Calculated properties

formula & space group & functional & absorption cross section per particle volume (C$_{abs}$/V) for a small sphere immersed in water, 400 to 700 nm [μm²/μm³] & absorption cross section per particle volume (C$_{abs}$/V) for a small sphere immersed in water, 700 to 1350 nm [μm²/μm³] \\
\hline
Ga1 La4 O1 Zn1 & Cmcm, no. 63 & r²SCAN & 20 & 5.0 \\
Cu3 Ga8 Zn2 & P2/m, no. 10 & r²SCAN & 7.7 & 2.0 \\
Ag1 La1 Pd1 Sn2 & I$\bar{4}$m2, no. 119 & r²SCAN & 20 & 8.2 \\
Au8 Mg1 & I4/mmm, no. 139 & r²SCAN & 31 & 1.4 \\
Ir1 Nb3 Pt2 & P4/mmm, no. 123 & r²SCAN & 11 & 4.3 \\
In1 Pd2 Zn3 & P6/mmm, no. 191 & r²SCAN & 21 & 5.6 \\
Y2Rh2Al3 & C2/m & r²SCAN & 20 & 5.9 \\
Al2 Ba2 Sn2 Sr1 & Immm, no. 71 & r²SCAN & 13 & 4.3 \\
Al2 Fe1 Ti1 & F$\bar{4}$3m, no. 216 & r²SCAN & 12 & 3.1 \\
In1 Zn13 & Fm$\bar{3}$c, no. 226 & r²SCAN & 5.5 & 1.4 \\
La2 Pt1 Zn1 & P2$_{1}$/m, no. 11 & r²SCAN & 28 & 5.0 \\
Au4 Pt2 Sr1 & I4/mmm, no. 139 & r²SCAN & 19 & 5.0 \\
Ge2 Mn1 Ti6 & P$\bar{6}$2m, no. 189 & r²SCAN & 14 & 4.7 \\
Sr4InSnN2 & Amm2 & r2SCAN+rVV10 & 22 & 6.5 \\
Ca2 Ga1 Pd2 Zn1 & Ibam, no. 72 & r²SCAN & 35 & 2.9 \\
Ga2 Rh4 Sc1 Zn1 & P4/mmm, no. 123 & r²SCAN & 13 & 5.2 \\
S2 Te5 Y5 & C2/m, no. 12 & r2SCAN+rVV10 & 3.6 & 4.2 \\
Ag1 Pt4 Sr2 Zn3 & P$\bar{4}$m2, no. 115 & r²SCAN & 20 & 4.8 \\
erbium bismuthide (ErBi) & Fm$\bar{3}$m, no. 225 & r2SCAN+rVV10 & 11 & 3.8 \\
Ir1 Mg1 Rh4 & C2/m, no. 12 & r²SCAN & 8.9 & 1.9 \\
Ru6AlSi5 & Immm & r²SCAN & 9.6 & 12 \\
Ga1 Ni4 Sc1 & Cmmm, no. 65 & r²SCAN & 18 & 4.5 \\
Au3 Sn1 Sr1 & I4mm, no. 107 & r²SCAN & 22 & 4.0 \\
Au1 Ba2 Mg1 Pt1 & P4/nmm, no. 129 & r²SCAN & 29 & 8.4 \\
Ga5 La1 Ni2 & Immm, no. 71 & r²SCAN & 14 & 5.3 \\
Ge6 Y5 & Cmmm, no. 65 & r²SCAN & 14 & 5.8 \\
Pd7 Sc1 & Fm$\bar{3}$m, no. 225 & r²SCAN & 19 & 4.2 \\
Ba1 Ca4 Mg1 & P4/mmm, no. 123 & r²SCAN & 55 & 6.9 \\
Au4 Ca1 Sn5 & Immm, no. 71 & r²SCAN & 18 & 4.5 \\
Cu1 In1 Sm1 & P$\bar{6}$2m, no. 189 & r²SCAN & 15 & 5.3 \\
As2 Pd8 Sn1 & C2/m, no. 12 & r²SCAN & 20 & 5.3 \\
Ag5 Au3 & I$\bar{4}$m2, no. 119 & r²SCAN & 42 & 0.71 \\